formula & symmetry & functional & bare plasma frequency ω$_{pl}$ [eV] & root-mean-square Fermi velocity [×10⁵ m/s] & ρλ [×10⁻¹⁶ Ω m²] & minimum plasma frequency [eV] & highest plasma frequency ω$_{p}$ in any direction [eV] & product of bulk resistivity and mean free path (ρ$_{0λ}$) along the optimal axis [×10⁻¹⁶ Ω m²] \\
\hline
Ca2Pd3Ag & P63/mmc & r2SCAN meta-GGA & 3.58 & 4.92 & 20.3 & 3.54 & 3.66 & 18.3 \\